{"compound": "CdRb2F2Cl2", "space_group": "I4/mmm, no. 139", "system": "pressure: 1.5 GPa", "method": "DFT-PBEsol", "volume [Å³ per atom]": 22.3}